monoclinic SbO(AsO4) in C2/c, no. 15 was studied in r2SCAN+rVV10, where its calculated band gap equals 2.9 eV. Within r2SCAN+rVV10, RbGeBr3 in Cc is found to have a ΔE vs. competing phases of 11 meV per atom. In the lab, TiIr (phase not stated) shows a band gap of 0 eV (a metal, no gap). tetragonal TiIr in P4/mmm, no. 123 was studied in DFT (r2SCAN), where its calculated band gap equals 0.0 eV. Within the study of doping limits (r2SCAN, against HSE06's band edges), Na2ZnGeO4 in Pc is found to have an n-type doping limit below the CBM of -0.27 eV and a p-type Fermi level limit above E_v of 1.50 eV. YBiF6 in Pmn21 was studied in hybrid DFT (HSE06), where its calculated direct gap E_g^dir equals 7.17 eV and its calculated energy gap including spin-orbit interaction equals 5.75 eV. trigonal SrAlSiH (01-12) in P3m1, no. 156 was studied in r2SCAN+rVV10 (remark: may be polar), where its surface energy γ equals 1.1 J m⁻². Within DFT (r2SCAN), orthorhombic BaCaSiSeS3 in Pnma, no. 62 is found to have a mass density of 3.20 g/cm³, a ΔE vs. competing phases of 26 meV per atom and a cohesion energy of 4.65 eV per atom. hexagonal Zr2Be2I in P-6m2, no. 187 was studied in DFT (r2SCAN), where its average volume per atom equals 18 A^3/atom. 3R-AgCoO2 was studied in DFT (r2SCAN), where its incompressibility equals 188 GPa. rhombohedral RbLuSe2 in R-3m, no. 166 was studied in hybrid DFT (HSE06), where its calculated band gap equals 2.8 eV. Within DFT (r2SCAN), rhombohedral SnCO3 in R-3c, no. 167 is found to have a mass density of 4.20 g/cm³, a ΔE vs. competing phases of 230 meV per atom and a cohesion energy of 5.18 eV per atom. KSi2H in P3m1 was studied in r2SCAN+rVV10, where its formation energy per atom equals -0.1 eV per atom. monoclinic ZrTiN2Br2 in P2/c, no. 13 was studied in r2SCAN+rVV10, where its average volume per atom equals 20 A^3/atom. CuGaS2, doped with 10^16.5 cm⁻³ Mg, grown at 925 °C with anion share 1 and copper share 1 was studied in our DFT code (r2SCAN) (remark: in holes, at the solubility limit), where its log10 of the maximum achievable doping in cm⁻³ equals 21.03. Within VASP (PBEsol with hybrid band edges), a crystal of GaAs with magnesium doping of 10^17.6 per cm³, thermally annealed at 550 °C following 720 °C growth at anion share 0.5 under hydrogen at 10^−1 bar is found to have a log10 of the free hole concentration p in cm⁻³ of 17.55, an acceptor ionisation energy of 0.0203 eV, a decimal logarithm of the compensation charge density in cm⁻³ of 13.56 and a dopant supersaturation of -0.311 eV. MgScAlO4 in R3m was studied in DFT (r2SCAN), where its formation energy per atom equals -3.4 eV per atom. BeCN2 in Cmc21 was studied in r2SCAN+rVV10, where its average volume per atom equals 8 A^3/atom. pyrite-type MgO2 (compare: mixture) was studied in RPBE against the same mixture, where its RPBE reaction energy for formation from the competing phases equals 171 meV per atom. tetragonal ReGaSi (001) in P4/nmm, no. 129 was studied in RPBE, where its RPBE ΔE_ads(*C) equals 2.66 eV, its RPBE ΔE_ads(*O) equals 0.47 eV and its difference in energy of adsorption (C minus O) at the GGA-RPBE level equals 2.18 eV. Within DFT (PBE), orthorhombic RbNi3S3 in Fmmm, no. 69 is found to have a mass density of 4.02 g/cm³, a ΔE vs. competing phases of 64 meV per atom, a cohesion energy of 4.01 eV per atom and a DOS at the Fermi level of 1.10 per eV per atom. orthorhombic NaVO2(OH)2 in Pnma, no. 62 was studied in DD-r2SCANH, where its minimum direct energy gap less the fundamental gap with the dielectric-dependent hybrid DD-r²SCANH equals 0.00 eV. Within an independent-particle absorption spectrum (r2SCAN+D4, shifted to HSE06's gap), tetragonal LaBi2O4I in P4/mmm, no. 123 (gap: HSE06, wavelength: 589, thickness: 500) is found to have a calculated energy of the absorption threshold above the fundamental gap of 0.47 eV, a variation of the optical absorption onset with polarisation of 0.50 eV, an abs. coeff. (589 nm) of 0.00 per μm, a photovoltaic efficiency limit for an absorber thickness of 500 nm of 9.2 %, an optical constant n at 589 nm of 2.60 and an optical birefringence at 589 nm of 0.220. Pt/ZnS(3 ML)/Ge(110) was studied in our DFT code (r2SCAN), where its Schottky barrier to the conduction band equals 0.839 eV. Within r2SCAN+D4, SiNF in R-3m is found to have a calculated band gap of 5.8 eV.